S₃SeZr₂ (C2/m, no. 12), free carriers (electrons) / HSE06 with spin–orbit coupling / absolute Seebeck coefficient S(T = 300 K) at doping level N = 1e+18 cm⁻³: -525 μV/K / absolute Seebeck coefficient S(T = 300 K) at doping level N = 1e+19 cm⁻³: -330 μV/K / absolute Seebeck coefficient S(T = 300 K) at doping level N = 1e+20 cm⁻³: -157 μV/K / absolute Seebeck coefficient S(T = 300 K) at doping level N = 1e+21 cm⁻³: -41 μV/K
Ca3WO6 (C2/m), holes / HSE06 with spin–orbit coupling (remark: The holes are so heavy that they may hop rather than move in bands, which the calculation assumes) / absolute Seebeck coefficient S(T = 300 K) at doping level N = 1e+18 cm⁻³: 806 μV/K / absolute Seebeck coefficient S(T = 300 K) at doping level N = 1e+19 cm⁻³: 608 μV/K / absolute Seebeck coefficient S(T = 300 K) at doping level N = 1e+20 cm⁻³: 410 μV/K / absolute Seebeck coefficient S(T = 300 K) at doping level N = 1e+21 cm⁻³: 212 μV/K
BaMgP2O7 (P21/c), electrons / HSE06 with spin–orbit coupling / absolute Seebeck coefficient S(T = 300 K) at doping level N = 1e+18 cm⁻³: -406 μV/K / absolute Seebeck coefficient S(T = 300 K) at doping level N = 1e+19 cm⁻³: -215 μV/K / absolute Seebeck coefficient S(T = 300 K) at doping level N = 1e+20 cm⁻³: -69 μV/K
AgInO₈S₂ (C2/m, no. 12), free carriers (electrons) / HSE06 with spin–orbit coupling / absolute Seebeck coefficient S(T = 300 K) at doping level N = 1e+18 cm⁻³: -404 μV/K / absolute Seebeck coefficient S(T = 300 K) at doping level N = 1e+19 cm⁻³: -213 μV/K / absolute Seebeck coefficient S(T = 300 K) at doping level N = 1e+20 cm⁻³: -69 μV/K
Ag₂SeTe (Cm, no. 8), p-type conduction / HSE06 with spin–orbit coupling / absolute Seebeck coefficient S(T = 300 K) at doping level N = 1e+18 cm⁻³: -11 μV/K / absolute Seebeck coefficient S(T = 300 K) at doping level N = 1e+19 cm⁻³: -11 μV/K / absolute Seebeck coefficient S(T = 300 K) at doping level N = 1e+20 cm⁻³: -12 μV/K / absolute Seebeck coefficient S(T = 300 K) at doping level N = 1e+21 cm⁻³: 9 μV/K
chalcopyrite copper indium sulfide, free carriers (electrons) / r²SCAN with spin–orbit coupling (remark: The undoped crystal's own electrons and holes change the coefficient by 10 μV/K or more up to 10¹⁸ per cm³ at 600 K and up to 10¹⁹ at 900 K, and the second set's often at heavier doping and lower temperature too. Those values hang on the gap, and on giving electrons and holes the same relaxation time. r2SCAN usually makes a gap too narrow. HSE06 gives these bands a gap of 1.19 eV) / absolute Seebeck coefficient S(T = 300 K) at doping level N = 1e+18 cm⁻³: -191 μV/K / absolute Seebeck coefficient S(T = 300 K) at doping level N = 1e+19 cm⁻³: -68 μV/K / absolute Seebeck coefficient S(T = 300 K) at doping level N = 1e+20 cm⁻³: -25 μV/K
Ca₄Sb₂Te (I-42d, no. 122), p-type conduction / HSE06 with spin–orbit coupling / absolute Seebeck coefficient S(T = 300 K) at doping level N = 1e+18 cm⁻³: 355 μV/K / absolute Seebeck coefficient S(T = 300 K) at doping level N = 1e+19 cm⁻³: 182 μV/K / absolute Seebeck coefficient S(T = 300 K) at doping level N = 1e+20 cm⁻³: 77 μV/K / absolute Seebeck coefficient S(T = 300 K) at doping level N = 1e+21 cm⁻³: 20 μV/K
Fe₃H₂₂Mg₄Yb₄ (P-43m, no. 215), p-type conduction / HSE06 with spin–orbit coupling (remark: The holes are so heavy that they may hop rather than move in bands, which the calculation assumes) / absolute Seebeck coefficient S(T = 300 K) at doping level N = 1e+18 cm⁻³: 962 μV/K / absolute Seebeck coefficient S(T = 300 K) at doping level N = 1e+19 cm⁻³: 763 μV/K / absolute Seebeck coefficient S(T = 300 K) at doping level N = 1e+20 cm⁻³: 565 μV/K / absolute Seebeck coefficient S(T = 300 K) at doping level N = 1e+21 cm⁻³: 367 μV/K